DFT results

Compound, Space group, Theory, Result
K3Er3NpS8, R-3m, r2SCAN+rVV10, electron effective mass m* 4.30 m₀
D022 vanadium trialuminide, -, r²SCAN, vanadium 3d density of states at the Fermi energy per eV per vanadium atom 0.60; aluminum 3p density of states at the Fermi energy per eV per aluminum atom 0.018